{"compound": "La3Rh4Ga4", "space_group": "C2/m", "method": "DFT-r2SCAN", "plasma energy [eV]": 3.50, "r.m.s. Fermi speed [×10⁵ m/s]": 3.77, "figure of merit ρ0λ [×10⁻¹⁶ Ω m²]": 15.7, "lowest plasma frequency ωp [eV]": 2.44, "plasma frequency along the direction where it is highest [eV]": 3.98, "product of resistivity and electron mean free path along the most favourable axis [×10⁻¹⁶ Ω m²]": 12.4}